crystal & space group & system & theory & mean Si–N distance (defect Si to 2 N neighbours) [angstrom] \\
\hline
beta-Si3N4 & P63/m & interstitial Si, charge +2, C1 symmetry & PBEsol at r2SCAN's lattice & 2.168 \\
2H-AlN & - & Ge-Si pair (GeAl–SiAl), charge 0, Cs symmetry & PBEsol at r2SCAN's lattice & 1.742 \\